First-principles data

Crystal & Symmetry & Case & Theory & Result & measured \\
\hline
niobium(V) iodide & P-1, no. 2 & - & HSE06 & calculated smallest valence-to-conduction band separation at the same k-point 1.77 eV & - \\
BiCuOSe & P4/nmm & on the r2SCAN structure & r2SCAN with spin-orbit coupling & calculated electronic band gap 0.2 eV & band gap = 0.82 eV (ZrSiCuAs type) \\